Relaxed structures from a DFT study of K on Si's site in SiC (P63mc); 4H polytype, quasi-cubic (k) Si site

They can include metastable forms, forms that only their symmetry keeps from distorting, and reference structures, such as a clean host or a free molecule. Many lattices were held, and may come from another functional.

A supercell with the defect (36 C, 1 K and 35 Si atoms, charge +1, net moment 2 μB), relaxed in r2SCAN:
72
Lattice="9.228 0 0 4.614 7.9917 0 0 0 10.0714" pbc="T T T"
K 0 0.001 0.047
Si 4.614 2.664 0.007
Si 7.679 2.713 0.013
Si 10.779 2.714 0.012
Si 6.189 5.293 0.012
Si 12.267 5.294 0.013
Si 7.739 7.977 0.013
Si 10.717 7.978 0.012
C 4.614 2.664 1.889
C 7.697 2.658 1.894
C 10.76 2.659 1.894
C 6.15 5.336 1.894
C 9.228 5.328 1.877
C 12.306 5.337 1.894
C 7.682 7.99 1.894
C 10.774 7.99 1.894
C 0 0 2.371
Si 3.079 1.778 2.526
Si 6.15 1.778 2.526
Si 4.614 4.437 2.526
Si 7.695 4.443 2.519
Si 10.761 4.443 2.519
Si 9.228 7.098 2.519
Si 9.228 1.826 2.603
Si 6.195 7.079 2.603
Si 12.261 7.08 2.603
C 3.076 1.776 4.414
C 6.153 1.776 4.414
C 4.614 4.441 4.414
C 7.694 4.442 4.398
C 10.762 4.443 4.398
C 9.228 7.099 4.398
C 9.229 1.801 4.479
C 6.174 7.091 4.479
C 12.282 7.092 4.479
Si 6.132 -0.001 5.04
Si 4.614 2.664 5.04
Si 7.681 2.682 5.039
Si 10.776 2.683 5.04
Si 6.163 5.311 5.04
Si 9.228 5.328 5.03
Si 12.293 5.311 5.039
Si 7.711 7.991 5.039
Si 0 0 5.061
C 4.614 2.664 6.934
C 7.686 2.685 6.904
C 10.771 2.685 6.905
C 6.168 5.314 6.905
C 9.228 5.328 6.919
C 12.288 5.314 6.904
C 7.711 7.986 6.904
C 10.746 7.986 6.905
C 0 0 6.996
Si 1.584 0.915 7.496
Si 7.644 0.915 7.496
Si 9.228 3.552 7.538
Si 4.614 6.163 7.496
Si 7.69 6.216 7.538
Si 10.766 6.216 7.538
Si 4.614 0.887 7.555
Si 3.076 3.553 7.555
Si 6.153 3.552 7.555
C 1.881 1.086 9.302
C 7.348 1.086 9.302
C 4.614 5.821 9.302
C 9.228 3.549 9.44
C 7.687 6.218 9.44
C 10.769 6.218 9.44
C 4.613 0.888 9.454
C 3.076 3.553 9.454
C 6.153 3.552 9.454
Si 9.228 5.328 10.066

A supercell with the defect (128 C, 1 K and 127 Si atoms, charge +1, net moment 2 μB), relaxed in r2SCAN:
256
Lattice="12.304 0 0 6.152 10.6556 0 0 0 20.1428" pbc="T T T"
Si 4.62 2.667 -0.001
Si 7.682 2.668 -0.001
Si 10.736 2.733 0.008
Si 13.87 2.732 0.008
Si 6.152 5.319 -0.001
Si 9.235 5.332 0.005
Si 12.304 5.335 -0.001
Si 15.372 5.331 0.005
Si 7.735 7.931 0.008
Si 16.873 7.93 0.008
Si 10.772 7.988 -0.001
Si 13.836 7.988 -0.001
Si 9.301 10.646 0.008
Si 12.303 10.647 0.005
Si 15.305 10.647 0.008
K 18.452 10.652 0.014
C 4.613 2.663 1.887
C 7.692 2.663 1.887
C 10.768 2.664 1.894
C 13.839 2.663 1.894
C 6.152 5.329 1.887
C 9.23 5.329 1.891
C 12.304 5.328 1.889
C 15.379 5.329 1.891
C 4.614 7.994 1.893
C 7.691 7.994 1.894
C 10.766 7.992 1.889
C 13.843 7.992 1.889
C 9.226 10.654 1.894
C 12.304 10.654 1.891
C 15.383 10.654 1.893
C 0.001 0 2.356
Si 3.08 1.778 2.53
Si 6.153 1.777 2.523
Si 9.226 1.779 2.531
Si 4.615 4.44 2.523
Si 7.691 4.441 2.523
Si 10.767 4.449 2.531
Si 13.844 4.448 2.531
Si 6.153 7.101 2.531
Si 9.236 7.1 2.531
Si 12.306 7.105 2.524
Si 15.375 7.101 2.531
Si 10.774 9.765 2.531
Si 13.837 9.766 2.531
Si 12.305 1.83 2.598
Si 7.737 9.742 2.598
Si 16.874 9.742 2.598
C 3.076 1.777 4.422
C 6.154 1.778 4.414
C 9.232 1.777 4.422
C 4.617 4.442 4.414
C 7.692 4.442 4.415
C 10.767 4.444 4.42
C 13.846 4.444 4.42
C 6.155 7.108 4.422
C 9.232 7.103 4.42
C 12.307 7.106 4.415
C 15.382 7.103 4.419
C 10.771 9.77 4.42
C 13.842 9.77 4.419
C 12.306 1.806 4.475
C 7.717 9.755 4.475
C 16.896 9.756 4.475
Si 6.154 0.003 5.045
Si 4.617 2.666 5.044
Si 7.69 2.666 5.044
Si 3.079 5.328 5.045
Si 6.153 5.327 5.044
Si 9.228 5.328 5.045
Si 12.306 5.33 5.045
Si 10.769 7.992 5.045
Si 13.843 7.992 5.045
Si 0.002 0.001 5.058
Si 3.092 0.004 5.066
Si 9.215 0.004 5.066
Si 1.549 2.676 5.066
Si 10.758 2.676 5.066
Si 4.611 7.979 5.066
Si 7.696 7.979 5.066
C 0.001 0 6.94
C 3.082 0.003 6.942
C 6.153 0.002 6.929
C 9.224 0.003 6.942
C 1.544 2.667 6.942
C 4.615 2.665 6.928
C 7.69 2.665 6.928
C 10.762 2.667 6.942
C 3.078 5.327 6.929
C 6.153 5.327 6.928
C 9.227 5.327 6.929
C 12.305 5.328 6.927
C 4.615 7.986 6.942
C 7.691 7.986 6.942
C 10.767 7.992 6.927
C 13.843 7.992 6.927
Si 1.539 0.888 7.568
Si 4.617 0.89 7.566
Si 7.687 0.89 7.566
Si 10.765 0.888 7.568
Si 3.08 3.553 7.566
Si 6.152 3.551 7.56
Si 9.224 3.553 7.566
Si 12.304 3.553 7.564
Si 4.615 6.211 7.566
Si 7.689 6.211 7.566
Si 10.765 6.215 7.558
Si 13.843 6.215 7.558
Si 6.152 8.878 7.568
Si 9.229 8.879 7.564
Si 12.304 8.88 7.558
Si 15.378 8.879 7.564
C 6.15 3.55 9.45
C 10.764 6.214 9.447
C 13.841 6.214 9.447
C 12.302 8.879 9.447
C 1.537 0.887 9.455
C 4.613 0.888 9.454
C 7.688 0.888 9.454
C 10.764 0.887 9.455
C 3.076 3.55 9.454
C 9.225 3.55 9.454
C 12.302 3.551 9.453
C 4.613 6.213 9.454
C 7.688 6.213 9.454
C 6.15 8.878 9.455
C 9.227 8.878 9.453
C 15.378 8.878 9.453
Si -0.001 -0.001 10.075
Si 3.076 -0.001 10.074
Si 6.151 0 10.072
Si 9.227 -0.001 10.074
Si 1.538 2.664 10.074
Si 4.615 2.664 10.074
Si 7.688 2.664 10.074
Si 10.765 2.664 10.074
Si 3.076 5.327 10.072
Si 6.151 5.325 10.074
Si 9.227 5.327 10.072
Si 12.303 5.328 10.069
Si 4.613 7.991 10.074
Si 7.69 7.991 10.074
Si 10.767 7.99 10.069
Si 13.84 7.99 10.069
C 0 0 11.959
C 3.076 -0.001 11.96
C 6.152 0.001 11.955
C 9.228 -0.001 11.96
C 1.537 2.664 11.96
C 4.615 2.665 11.959
C 7.689 2.665 11.959
C 10.767 2.664 11.96
C 3.077 5.328 11.955
C 6.152 5.326 11.959
C 9.228 5.328 11.956
C 12.304 5.33 11.953
C 4.614 7.992 11.96
C 7.691 7.992 11.96
C 10.768 7.991 11.953
C 13.841 7.991 11.953
Si 3.079 1.778 12.584
Si 6.153 1.777 12.587
Si 9.227 1.778 12.584
Si 12.305 1.774 12.587
Si 4.615 4.441 12.587
Si 7.691 4.441 12.587
Si 10.768 4.444 12.58
Si 13.842 4.444 12.58
Si 6.153 7.102 12.584
Si 9.232 7.104 12.58
Si 12.305 7.105 12.582
Si 15.378 7.104 12.58
Si 7.689 9.77 12.587
Si 10.77 9.766 12.58
Si 13.841 9.766 12.58
Si 16.921 9.77 12.587
C 3.08 1.779 14.475
C 6.154 1.777 14.481
C 9.229 1.779 14.475
C 12.306 1.775 14.486
C 4.616 4.442 14.481
C 7.693 4.442 14.481
C 10.77 4.448 14.469
C 13.843 4.448 14.469
C 6.154 7.104 14.475
C 9.237 7.104 14.469
C 12.306 7.106 14.477
C 15.376 7.104 14.469
C 7.69 9.771 14.486
C 10.773 9.765 14.469
C 13.839 9.765 14.469
C 16.923 9.771 14.485
Si 0.001 0.001 15.114
Si 4.616 2.665 15.1
Si 7.691 2.665 15.1
Si 10.765 2.677 15.081
Si 13.845 2.676 15.081
Si 6.153 5.328 15.1
Si 9.232 5.33 15.094
Si 12.305 5.332 15.095
Si 15.379 5.33 15.094
Si 7.7 7.985 15.081
Si 10.77 7.991 15.095
Si 13.841 7.992 15.095
Si 16.911 7.985 15.081
Si 9.24 10.653 15.081
Si 12.305 10.654 15.094
Si 15.371 10.653 15.081
C 4.614 2.664 16.993
C 7.691 2.664 16.993
C 10.764 2.687 16.958
C 13.844 2.686 16.958
C 6.153 5.328 16.993
C 9.232 5.33 16.983
C 12.305 5.331 16.988
C 15.377 5.33 16.983
C 7.709 7.978 16.958
C 10.769 7.991 16.988
C 13.841 7.991 16.988
C 16.9 7.979 16.958
C 9.249 10.646 16.958
C 15.36 10.647 16.958
C 12.304 10.652 16.983
C 0 0 17.066
Si 1.592 0.919 17.561
Si 4.622 0.885 17.612
Si 7.681 0.885 17.612
Si 10.711 0.92 17.561
Si 3.078 3.56 17.612
Si 6.151 3.551 17.622
Si 9.225 3.56 17.612
Si 12.304 3.554 17.602
Si 4.607 6.209 17.612
Si 7.696 6.209 17.612
Si 10.766 6.216 17.616
Si 13.841 6.216 17.616
Si 6.152 8.815 17.561
Si 9.23 8.878 17.602
Si 12.304 8.879 17.616
Si 15.378 8.878 17.602
C 1.902 1.098 19.372
C 10.395 1.102 19.371
C 6.152 8.449 19.371
C 4.65 0.889 19.513
C 7.649 0.889 19.513
C 12.303 3.548 19.509
C 3.095 3.582 19.513
C 6.15 3.55 19.518
C 9.205 3.584 19.514
C 4.595 6.178 19.513
C 7.707 6.179 19.513
C 10.766 6.215 19.516
C 13.839 6.216 19.516
C 9.224 8.88 19.509
C 12.303 8.877 19.516
C 15.382 8.88 19.509

A supercell with the defect (36 C, 1 K and 35 Si atoms, charge +1, net moment 2 μB), relaxed in HSE06 with r2SCAN's correction to the forces for the k-mesh:
72
Lattice="9.2062 0 0 4.6031 7.9728 0 0 0 10.0483" pbc="T T T"
K 0 0.001 0.042
Si 4.601 2.656 0.006
Si 7.658 2.707 0.013
Si 10.751 2.708 0.012
Si 6.174 5.278 0.012
Si 12.235 5.279 0.013
Si 7.72 7.956 0.013
Si 10.688 7.956 0.012
C 4.605 2.658 1.884
C 7.679 2.652 1.889
C 10.736 2.652 1.889
C 6.137 5.323 1.889
C 9.207 5.315 1.871
C 12.278 5.324 1.89
C 7.665 7.97 1.889
C 10.75 7.971 1.889
C 0.001 0 2.363
Si 3.075 1.776 2.52
Si 6.139 1.776 2.52
Si 4.607 4.429 2.52
Si 7.681 4.435 2.513
Si 10.74 4.435 2.513
Si 9.21 7.084 2.512
Si 9.21 1.826 2.598
Si 6.186 7.063 2.598
Si 12.234 7.064 2.598
C 3.076 1.778 4.404
C 6.146 1.778 4.404
C 4.611 4.437 4.404
C 7.684 4.438 4.386
C 10.744 4.439 4.386
C 9.214 7.088 4.386
C 9.214 1.803 4.468
C 6.167 7.081 4.468
C 12.261 7.082 4.468
Si 0.005 0.004 5.048
Si 3.094 0.003 5.027
Si 6.121 0.003 5.027
Si 1.549 2.681 5.027
Si 4.608 2.662 5.029
Si 7.667 2.68 5.027
Si 3.062 5.302 5.027
Si 6.153 5.302 5.027
Si 9.211 5.319 5.018
C 4.605 2.658 6.918
C 7.669 2.68 6.888
C 10.748 2.68 6.888
C 6.156 5.301 6.888
C 9.208 5.316 6.903
C 12.261 5.301 6.888
C 7.695 7.967 6.888
C 10.722 7.967 6.888
C 0.002 0.001 6.977
Si 1.58 0.911 7.475
Si 4.602 0.884 7.539
Si 7.626 0.91 7.475
Si 3.068 3.543 7.539
Si 6.138 3.542 7.539
Si 9.206 3.542 7.52
Si 4.603 6.147 7.475
Si 7.671 6.199 7.521
Si 10.74 6.199 7.521
C 1.873 1.079 9.279
C 7.325 1.079 9.279
C 4.598 5.803 9.279
C 4.598 0.881 9.432
C 3.064 3.54 9.432
C 6.133 3.539 9.432
C 9.201 3.535 9.418
C 7.664 6.198 9.417
C 10.738 6.198 9.418
Si 9.204 5.314 10.041

A supercell with the defect (36 C, 1 K and 35 Si atoms, charge +1, net moment 2 μB), relaxed in PBEsol with r2SCAN's correction to the forces for the k-mesh:
72
Lattice="9.2371 0 0 4.6185 7.9995 0 0 0 10.0796" pbc="T T T"
Si 4.622 2.681 0.002
Si 7.663 2.7 0.02
Si 10.8 2.72 0.027
Si 6.174 5.317 0.021
Si 12.275 5.327 0.025
Si 7.756 7.959 0.038
Si 10.729 7.952 0.032
C 1.537 2.657 1.902
C 4.618 2.664 1.886
C 7.699 2.654 1.899
C 6.157 5.334 1.901
C 9.234 5.32 1.879
C 12.311 5.332 1.903
C 7.698 7.989 1.906
C 10.772 7.987 1.905
C 4.615 7.991 2.316
Si 3.088 1.777 2.528
Si 6.155 1.775 2.527
Si 4.619 4.442 2.528
Si 7.702 4.442 2.525
Si 10.772 4.444 2.527
Si 9.239 7.092 2.529
Si 9.238 1.813 2.594
Si 6.192 7.087 2.592
Si 12.284 7.087 2.589
C 3.088 1.782 4.417
C 6.164 1.781 4.416
C 4.625 4.451 4.417
C 7.707 4.45 4.404
C 10.779 4.452 4.404
C 9.244 7.102 4.404
C 9.246 1.804 4.48
C 6.181 7.108 4.479
C 12.308 7.108 4.477
Si 1.555 2.687 5.039
Si 4.624 2.671 5.041
Si 7.691 2.685 5.042
Si 3.073 5.322 5.04
Si 6.171 5.321 5.043
Si 9.239 5.33 5.039
Si 7.723 7.998 5.036
Si 10.761 7.998 5.037
Si 0.005 0.006 5.074
C 4.623 2.671 6.933
C 7.693 2.688 6.911
C 10.788 2.693 6.908
C 6.174 5.325 6.912
C 9.238 5.327 6.929
C 12.304 5.328 6.908
C 7.729 7.988 6.902
C 10.757 7.987 6.902
C 0.009 0.013 7.031
Si 1.615 0.926 7.51
Si 4.624 0.89 7.545
Si 7.632 0.919 7.519
Si 9.237 3.546 7.544
Si 4.618 6.167 7.525
Si 7.698 6.219 7.544
Si 10.773 6.217 7.544
Si 3.084 3.563 7.554
Si 6.158 3.56 7.56
C 1.985 1.112 9.326
C 7.277 1.073 9.327
C 4.594 5.845 9.338
C 4.616 0.908 9.437
C 9.23 3.516 9.447
C 3.088 3.567 9.448
C 7.692 6.213 9.447
C 10.753 6.203 9.447
C 6.151 3.568 9.457
K 9.276 0.107 10.01
Si 9.226 5.308 10.075
